Computed values

Compound & Functional & Remark & Energy penalty for substitutional occupancy by F relative to its most stable state there [eV] & Energy of the F–vacancy complex on Ir sites above the most stable F configuration there [eV] & Energy of interstitial F above the most favourable F configuration there [eV] \\
\hline
migration of F atoms along the symmetric Σ7 [1̄11] tilt grain boundary on the (321) plane in fcc Ir & RPBE & the same calculation in r2SCAN missed its lab check & 0.00 & 0.28 & 1.27 \\